Calculated properties

1. TiTcO4 (space group No. 109): r2SCAN+U calculated band gap Eg 0.57 eV